- CuNi₄AlP (space group P4/mmm): SevenNet-0 (machine-learned potential) bulk modulus B_0 172 GPa
- Ni₃In (space group I4/mmm): PET-OMat-S (machine-learned potential) bulk modulus B_0 156 GPa